Computed values

methylated amorphous SiO2 (a model of SiOCH), with 2.8 Si-CH3 and 1.4 OH per nm², carrying the product of Ru(chd)(CO)3 → Ru(chd)(CO)2* + CO, reaction Ru(chd)(CO)2* + H2 → Ru(chd)(CO)(H2)* + CO, 1.45 nm² slab cell, gas phase at 10 Pa; transition-state theory on optB88-vdW//r2SCAN+rVV10 (remark: not checked against measurements; an approximate top, which may be no true saddle; an unconfirmed saddle; one patch of a glass that a learned potential made; the slab may have a lower form; with estimated vibrations); lg(k/s⁻¹) for the reaction starting from the adsorbed state, 250 °C: -4.7